Simulation summary

adsorbate-free W(110), surface W atom (bonded to 10 W, and to Cl of the adsorbate; level with the adsorbate-free surface's top heavy atom; one of 9 alike) beside reacted WOCl4 (split into ClOW (on W) and 3 × Cl (on W)), coverage 0.88 per nm² by r2SCAN on r2SCAN+rVV10 geometries (remark: other products may be lower) → W Bader charge (ground state) 0.10 e, q_Bader(W) with the core hole (hole charge included) -0.46 e, range (max − min) of W 4f7/2 shifts over like atoms in the initial-state approximation 0.10 eV